{"compound": "TiCrO4", "space_group": "Pmn2_1, No. 31", "system": "(100) surface plane, 8.7-Å-thick slab", "method": "GGA-PBEsol", "specific surface energy [J/m2]": 1.12}
{"compound": "W2Mo3", "space_group": "C2/m, No. 12", "system": "(100) surface plane, 6.5-Å-thick slab", "method": "GGA-PBE", "specific surface energy [J/m2]": 3.16}
{"compound": "Li2SiO3", "space_group": "Cmc21", "system": "(110) surface, 4.6 Å film", "method": "GGA-PBE", "remark": "doubtful: it includes the strain energy of another functional's geometry", "specific surface energy [J/m2]": 1.48}
{"compound": "BaCd2P2", "space_group": "P-3m1, No. 164", "system": "(10-11) surface plane, 3.4-Å-thick slab", "method": "r²SCAN", "specific surface energy [J/m2]": 0.51}
{"compound": "In2GaSb2As", "space_group": "Cm, No. 8", "system": "(010) surface plane, 4.5-Å-thick slab", "method": "MACE-MPA-0 (machine-learned potential)", "specific surface energy [J/m2]": 0.35}
{"compound": "TaAg", "space_group": "P4/nmm, No. 129", "system": "(001) surface plane, 6.0-Å-thick slab", "method": "PET-MAD-S 1.6 (machine-learned potential)", "specific surface energy [J/m2]": 4.57}
{"compound": "Na2CdSi", "space_group": "F-43m", "system": "(110) surface, 12.3 Å film", "method": "LDA", "remark": "doubtful: it includes the strain energy of another functional's geometry", "specific surface energy [J/m2]": 0.53}
{"compound": "HfTiN2", "space_group": "P4/mmm", "system": "(110) surface, 8.8 Å film", "method": "GGA-PBE", "remark": "doubtful: it includes the strain energy of another functional's geometry", "specific surface energy [J/m2]": 1.36}
{"compound": "SnGeO4", "space_group": "I-4m2, No. 119", "system": "(100) surface plane, 7.8-Å-thick slab", "method": "AM05", "remark": "doubtful: it includes the strain energy of another functional's geometry", "specific surface energy [J/m2]": 0.74}
{"compound": "D019 MgCd3", "system": "(0001) surface plane, 5.1-Å-thick slab", "method": "PET-OMat-S (machine-learned potential)", "specific surface energy [J/m2]": 0.38}
{"compound": "TaCu", "space_group": "P-6m2, No. 187", "system": "(11-20) surface plane, 7.0-Å-thick slab", "method": "EAM (force field)", "specific surface energy [J/m2]": 2.13}
{"compound": "LaYO3", "space_group": "P3m1, No. 156", "system": "(11-20) surface plane, 7.6-Å-thick slab", "method": "GGA-PBE", "remark": "doubtful: it includes the strain energy of another functional's geometry", "specific surface energy [J/m2]": 1.01}
{"compound": "B20 NiSi", "space_group": "P213", "system": "(001) surface, 6.8 Å film", "method": "GGA-PBEsol", "remark": "doubtful: it includes the strain energy of another functional's geometry", "specific surface energy [J/m2]": 1.18}
{"compound": "MgCdS2", "space_group": "P3m1", "system": "(11-20) surface, 8.2 Å film", "method": "PBE+D3(BJ)", "remark": "doubtful: it includes the strain energy of another functional's geometry", "specific surface energy [J/m2]": 0.60}
{"compound": "ZrTe", "space_group": "P-6m2, No. 187", "system": "(11-20) surface plane, 3.8-Å-thick slab", "method": "GGA-PBEsol", "remark": "doubtful: it includes the strain energy of another functional's geometry", "specific surface energy [J/m2]": 1.18}
{"compound": "Sc2InAlN4", "space_group": "C2/m, No. 12", "system": "(010) surface plane, 4.8-Å-thick slab", "method": "LDA", "remark": "doubtful: it includes the strain energy of another functional's geometry", "specific surface energy [J/m2]": 2.77}
{"compound": "LaMn2Ge2", "space_group": "I4/mmm, No. 139", "system": "(101) surface plane, 7.5-Å-thick slab", "method": "MACE-MPA-0 (machine-learned potential)", "specific surface energy [J/m2]": 1.17}
{"compound": "Ga2Al3Sb5", "space_group": "R3m", "system": "(11-20) surface, 6.6 Å film", "method": "SevenNet-0 (machine-learned potential)", "specific surface energy [J/m2]": 0.40}
{"compound": "Pt2GaSb", "space_group": "Pmn2_1, No. 31", "system": "(100) surface plane, 7.6-Å-thick slab", "method": "WC", "remark": "doubtful: it includes the strain energy of another functional's geometry", "specific surface energy [J/m2]": 1.29}
{"compound": "rock-salt PbSe", "space_group": "Fm-3m", "system": "(001) surface, 15.5 Å film", "method": "WC", "remark": "doubtful: it includes the strain energy of another functional's geometry", "specific surface energy [J/m2]": 0.25}
{"compound": "TiNbC2", "space_group": "R-3m, No. 166", "system": "(10-10) surface plane, 5.4-Å-thick slab", "method": "GGA-PBE", "remark": "doubtful: it includes the strain energy of another functional's geometry", "specific surface energy [J/m2]": 3.69}
{"compound": "CoNiSi4", "space_group": "P4/mmm", "system": "(101) surface, 6.2 Å film", "method": "WC", "remark": "doubtful: it includes the strain energy of another functional's geometry", "specific surface energy [J/m2]": 1.54}
{"compound": "α-Mg3Bi2", "system": "(11-20) surface plane, 9.3-Å-thick slab", "method": "MACE-MPA-0+D3(BJ) (machine-learned potential)", "specific surface energy [J/m2]": 0.61}
{"compound": "beta-ZrSi", "space_group": "Cmcm", "system": "(010) surface, 4.9 Å film", "method": "GGA-PBE", "remark": "doubtful: it includes the strain energy of another functional's geometry", "specific surface energy [J/m2]": 1.79}